Simulation summary

[HSE06-D3(BJ)//r2SCAN+rVV10] α-AlF3(01-12), six-coordinated site, reaction Al* + F* + H2(g) → AlH* + HF(g) at a top Al atom (originally bonded to 6 F), lateral cell area of 1.92 nm² (remark: not checked against measurements): reaction energy of the ligand's uptake = 1.76 eV
[HSE06-D3(BJ)//r2SCAN+rVV10] Br-terminated Ge(100)-(2×1) (one Br per dimer atom), etch step H(g) → H (on the site's neighbour Ge), with the surface's Ge-Ge parted (the first reaction of H• near the Ge-Ge back bond of (*Ge)2(*GeBr)GeBr), periodic slab with a lateral area of 1.28 nm² (remark: not checked against measurements): pre-reaction adsorption energy (negative = favorable) = -0.04 eV, ΔE_rxn from isolated reactants to product = -0.97 eV